Simulation summary

monoclinic C2ZnN2S2 (P21/c, monoclinic) | r2SCAN (remark: doubtful) | reciprocal of the direction-averaged inverse hole effective mass: 3.327 m₀
tetragonal Ba4PBiO (I4mm, tetragonal) | PBEsol | reciprocal of the direction-averaged inverse hole effective mass: 0.223 m₀ | GH: 17.55 GPa | VRH-averaged elastic modulus E: 45.50 GPa | elastic stiffness constant C11: 59.83 GPa | elastic stiffness constant C12: 30.53 GPa